DFT results

Formula  Symmetry  Case  Functional  Smallest ħω of the three localized Br modes in a rigid host lattice [meV]  Second-lowest of the three local vibrational mode energies of Br (host atoms fixed) [meV]  ħω_max of the three Br modes (fixed host) [meV]
platinum dialuminide  Fm3̄m  Br bound to the Pt vacancy, bromine with 8 Al in its first coordination shell  r2SCAN  12  12  12
purple plague  Fm3̄m  Br bound to the Al vacancy, Br with 4 Au and 6 Al neighbors  r2SCAN  14  14  14